Simulation summary

[transition-state theory on optB88-vdW//r2SCAN+rVV10] a-SiO2 slab with 4.1 surface OH per nm², MoOF4 adsorbed on a full inhibitor layer of (dimethylamino)trimethylsilane (bound by SiMe3(NMe2) + H* → SiC3H9* + C2H7N; 2.8 per nm²), 1.45 nm² supercell, gas pressure 10 Pa (remark: not checked against measurements; one patch of a glass that a learned potential made; the slab has a lower form; with estimated vibrations): log10(θ) at adsorption-desorption equilibrium for the intact molecule, 400 °C, reactions ignored = -8.5